DFT results

Within r2SCAN meta-GGA, amorphous (TiO2)0.674(SiO2)0.257(La2O3)0.07 (remark: a learned potential made the glass) is found to have a zero-frequency dielectric constant of 19.6.

Within r2SCAN meta-GGA, amorphous (ZnO)0.551(In2O3)0.198(SiO2)0.251 (remark: a learned potential made the glass) is found to have a zero-frequency dielectric constant of 13.0.

amorphous Zr45Ti27Ta21Lu7 oxide was studied in r2SCAN meta-GGA (remark: a learned potential made the glass), where its zero-frequency dielectric constant equals 22.6.

Within r2SCAN meta-GGA, amorphous Ge33S67 (at.%) (remark: a learned potential made the glass) is found to have a zero-frequency dielectric constant of 5.98.

amorphous Sb34Se23S43 (at.%) was studied in r2SCAN meta-GGA (remark: a learned potential made the glass), where its zero-frequency dielectric constant equals 16.8.

amorphous (ZrO2)0.582(Ta2O5)0.22(Nb2O5)0.199 was studied in r2SCAN meta-GGA (remark: a learned potential made the glass), where its zero-frequency dielectric constant equals 21.4.

amorphous La40Zr37Hf23 oxide was studied in r2SCAN meta-GGA (remark: a learned potential made the glass), where its zero-frequency dielectric constant equals 23.6.

amorphous (SnO2)0.707(In2O3)0.198(GeO2)0.096 was studied in r2SCAN meta-GGA (remark: a learned potential made the glass), where its zero-frequency dielectric constant equals 15.3.